According to PBEsol, germanium on the aluminum site (Ge_Al) (next to 6 C) in Al₂CO (R3̄m, rhombohedral) (substitution level 1/16) has a substitution energy of 3.5 eV.

At the r2SCAN level, In substituting for Al in PtNi3Al4 (I4/mmm) (1 in 16) shows a substitution energy of 1.5 eV.

According to PET-OMat-S (machine-learned potential), magnesium on the manganese site (Mg_Mn) in MnAu₄Al₂ (I4/mmm, tetragonal) (substitution level 1/4) has a substitution energy of -0.8 eV.

According to PET-OMat-S (machine-learned potential), thallium on the aluminum site (Tl_Al) (12-fold site) in Au₇Al₅ (C2/m, monoclinic) (substitution level 1/15) has a substitution energy of 1.4 eV.

According to HSE06, silver on the yttrium site (Ag_Y) in β-Y₂Si₂O₇ (substitution level 1/6) (remark: doubtful: it includes the strain energy of another functional's geometry) has a substitution energy of 12.0 eV.

According to r2SCAN, cobalt on the ruthenium site (Co_Ru) in TaRuCu₂ (I4/mmm, tetragonal) (substitution level 1/9) has a substitution energy of 0.7 eV.

According to HSE06, zinc on the copper site (Zn_Cu) in LaCuZr₂N₄ (P2₁/m, monoclinic) (substitution level 1/4) (remark: doubtful: it includes the strain energy of another functional's geometry) has a substitution energy of -0.2 eV.

According to OFR2, Ag substituting for Mo in Ta2WMo (F-43m) (1 in 8) (remark: doubtful: it includes the strain energy of another functional's geometry) has a substitution energy of 2.2 eV.

According to PET-OMat-S (machine-learned potential), tungsten on the gallium site (W_Ga) in Heusler FeCo₂Ga (substitution level 1/8) has a substitution energy of 1.5 eV.

According to LDA, nickel on the tin site (Ni_Sn) in hexagonal Ti₃Sn (substitution level 1/6) has a substitution energy of 1.4 eV.

According to HSE06, niobium on the zirconium site (Nb_Zr) (next to 3 Si and 4 Zn) in Zr₂ZnSi (C2, monoclinic) (substitution level 1/14) has a substitution energy of 0.7 eV.

According to PBEsol, palladium on the iridium site (Pd_Ir) (11-fold site) in Sc₂Hf₂Ir₃ (R3̄m, rhombohedral) (substitution level 1/21) has a substitution energy of 0.7 eV.

At the PBEsol level, As substituting for Se (site 2 of 2) in Pb7S4Se3 (C2/m) (1 in 9) shows a substitution energy of 1.7 eV.

According to HSE06, titanium on the hafnium site (Ti_Hf) in HfTaN₂ (P3̄m1, trigonal) (substitution level 1/9) has a substitution energy of -0.5 eV.

According to PBEsol, zinc on the silver site (Zn_Ag) in stannite Ag₂CdGeSe₄ (I4̄2m, tetragonal) (substitution level 1/8) has a substitution energy of -0.5 eV.

At the r2SCAN level, P substituting for N (site 2 of 4) in ZrTi2N3 (P-3m1) (1 in 24) shows a substitution energy of 3.5 eV.

According to r2SCAN, nickel on the aluminum site (Ni_Al) in Y₃ZnAl₂ (P4/mmm, tetragonal) (substitution level 1/8) has a substitution energy of 0.6 eV.

At the MACE-MPA-0 (machine-learned potential) level, lead on the tin site (Pb_Sn) in Zr₆IrSn₂ (P6̄2m, hexagonal) (substitution level 1/6) shows a substitution energy of 0.8 eV.

At the PBEsol level, titanium on the niobium site (Ti_Nb) (7-fold site) in Nb₃B₄ (C2/m, monoclinic) (substitution level 1/15) shows a substitution energy of -0.6 eV.

According to LDA, arsenic on the antimony site (As_Sb) (site 4 of 4) in Sb₄Te₃ (C2/m, monoclinic) (substitution level 1/24) has a substitution energy of 0.3 eV.

According to PBEsol, B substituting for Ni in NiAl2O4 (I41/amd) (1 in 4) has a substitution energy of -2.0 eV.

According to rVV10, phosphorus on the selenium site (P_Se) in 1T-VSe₂ (substitution level 1/18) has a substitution energy of 0.9 eV.

At the PBEsol level, aluminum on the germanium site (Al_Ge) in Ru₄Zn₂GaGe (P4/mmm, tetragonal) (substitution level 1/4) shows a substitution energy of -0.3 eV.

According to HSE06, bismuth on the sulfur site (Bi_S) in β-HgS (substitution level 1/16) has a substitution energy of 2.3 eV.

According to rMS-RPBEl, calcium on the cadmium site (Ca_Cd) in CdAs₂ (I4₁22, tetragonal) (substitution level 1/16) (remark: doubtful: it includes the strain energy of another functional's geometry) has a substitution energy of -1.7 eV.

At the AM05 level, Ga substituting for Cd (site 4 of 4) in MgCd2S3 (P3m1) (1 in 12) (remark: doubtful: it includes the strain energy of another functional's geometry) shows a substitution energy of 0.8 eV.

At the PBEsol level, bismuth on the tellurium site (Bi_Te) in Ag₅PO₄Te (P4/nmm, tetragonal) (substitution level 1/4) shows a substitution energy of 0.7 eV.

According to r2SCAN, Y substituting for Zr (15-fold site) in Zr3Pd2Zn7 (C2/m) (1 in 9) has a substitution energy of -0.1 eV.

According to r2SCAN, nickel on the gold site (Ni_Au) in Sr₅Au₂Ag (Fmmm, orthorhombic) (substitution level 1/8) has a substitution energy of 2.0 eV.

According to PBEsol, Br substituting for S (site 3 of 3) in hexagonal Ga2S3 (P61) (1 in 18) has a substitution energy of 0.9 eV.

According to optB86b-vdW, indium on the platinum site (In_Pt) in cooperite (PtS) (substitution level 1/16) (remark: doubtful: it includes the strain energy of another functional's geometry) has a substitution energy of 0.1 eV.

According to HSE06, lead on the copper site (Pb_Cu) in BaCu₂GeSe₄ (P3₁21, trigonal) (substitution level 1/6) (remark: doubtful: it includes the strain energy of another functional's geometry) has a substitution energy of 1.4 eV.